DFT results

trigonal CdHgZnS3 in P3m1, no. 156 was studied in PBEsol, where its Debye temperature from elastic constants equals 220.2 K.
Ga4Al3P2As5 in Imm2 was studied in PET-MAD-S 1.6 (machine-learned potential), where its Debye temperature from elastic constants equals 369.4 K.
Within MACE-MPA-0 (machine-learned potential), orthorhombic Ni2PtMn in Pmmm, no. 47 is found to have a Debye temperature from elastic constants of 371.7 K.
hexagonal YIn3C3 in P63/mmc, no. 194 was studied in PBEsol, where its Debye temperature from elastic constants equals 447.2 K.
orthorhombic CaYIr2Ga in Imm2, no. 44 was studied in HSE06, where its Debye temperature from elastic constants equals 264.6 K.
orthorhombic NaNCO in Cmcm, no. 63 was studied in rVV10, where its Debye temperature from elastic constants equals 362.6 K.
tetragonal MgCuP in P4/nmm, no. 129 was studied in r2SCAN, where its Debye temperature from elastic constants equals 452.3 K.
Within r2SCAN, LiMgAg2Au3 in C2 is found to have a Debye temperature from elastic constants of 189.2 K.
RuSn2 in P4/mmm was studied in r2SCAN, where its Debye temperature from elastic constants equals 293.6 K.
Within r2SCAN, orthorhombic MgZnLa2Ge2 in Immm, no. 71 is found to have a Debye temperature from elastic constants of 295.0 K.
monoclinic Pb2HgS2Br2 in C2/m, no. 12 was studied in r2SCAN+rVV10, where its Debye temperature from elastic constants equals 138.2 K.
Within r2SCAN, orthorhombic LaWO4 in Cmmm, no. 65 is found to have a Debye temperature from elastic constants of 365.6 K.
rhombohedral KBrI6 in R-3m, no. 166 was studied in PBEsol, where its Debye temperature from elastic constants equals 96.44 K.
Within PBEsol, hexagonal SrAg2 in P6/mmm, no. 191 is found to have a Debye temperature from elastic constants of 188.9 K.
Within PBEsol, orthorhombic Rh3AgCu2Al2 in Pmmm, no. 47 is found to have a Debye temperature from elastic constants of 404.3 K.
Li3AcAs2 in P-3m1 was studied in PBEsol, where its Debye temperature from elastic constants equals 320.9 K.